DFT results

formula & space group & method & remark & atomic volume [Å³ per atom] \\
\hline
KAlSeTe & P2$_{1}$, #4 & PET-OMat-S (machine-learned potential) & - & 33.4 \\
TaCo2Al3 & P4/mmm & mBEEF & - & 12.8 \\
ZrHf$_{2}$N & P4/nmm, #129 & HSE & - & 17.5 \\
CaOsFeP$_{2}$ & I$\bar{4}$m2, #119 & vdW-DF2 & doubtful: it relaxed to a cell whose proportions differ from the given one's by over 8% & 17.6 \\